Calculated properties

r2SCAN+rVV10 gives CuAs2Se [P3m1, No. 156] a bulk modulus of 53 GPa.
r2SCAN gives Sc4SbAsSe2 [P2/m, No. 10] a bulk modulus of 81 GPa.
r2SCAN+rVV10 gives Sr4SbNTe [Cmcm, No. 63] a bulk modulus of 44 GPa.
r2SCAN predicts that CuBSeS [I212121, No. 24] has a bulk modulus of 109 GPa.
r2SCAN+U gives Zn3V4P6O24 [P-1, No. 2] a bulk modulus of 138 GPa.
r2SCAN+rVV10 predicts that C12H18BaN8O10 [C2, No. 5] has a bulk modulus of 27 GPa.
r2SCAN+rVV10 gives C11H9NO2 [P-1, No. 2] a bulk modulus of 14 GPa.
r2SCAN gives NbLaN2 [Pnma, No. 62] a bulk modulus of 196 GPa.
r2SCAN predicts that paranatrolite (Na2Al2Si3O10·3H2O) has a bulk modulus of 50 GPa.
r2SCAN gives Ga5Mn2Y [I4/mmm, No. 139] a bulk modulus of 83 GPa.
r2SCAN predicts that GaLa3Si3 [Imm2, No. 44] has a bulk modulus of 75 GPa.
r2SCAN predicts that SrCa2TeO6 [P21/c] has a bulk modulus of 108 GPa.
r2SCAN predicts that Bi3Pd12Mg [P4/mmm, No. 123] has a bulk modulus of 142 GPa.
r2SCAN+rVV10 predicts that Bi3Gd5 [P63/mcm, No. 193] has a bulk modulus of 60 GPa.
r2SCAN predicts that RuSc3B7 [Cmcm, No. 63] has a bulk modulus of 204 GPa.
r2SCAN gives InPt2Pr2 [P4/mbm, No. 127] a bulk modulus of 94 GPa.
r2SCAN+rVV10 predicts that Bi2PdF8 [C2/m] has a bulk modulus of 75 GPa.
r2SCAN gives CuGe3P4 [Pmn21, No. 31] a bulk modulus of 83 GPa.
r2SCAN gives AgIrMg2 [P4/mmm, No. 123] a bulk modulus of 97 GPa.
r2SCAN predicts that Fe2Sc3Si4 [C2/m, No. 12] has a bulk modulus of 111 GPa.
r2SCAN+rVV10 gives NiCo3Se8 [C2/m] a bulk modulus of 63 GPa.
r2SCAN gives CsAl3Se8O21 [P-62c, No. 190] a bulk modulus of 40 GPa.
r2SCAN+U gives V7P6O24 [P-1, No. 2] a bulk modulus of 128 GPa.
r2SCAN predicts that AlNb4C2Sb [P-6m2, No. 187] has a bulk modulus of 180 GPa.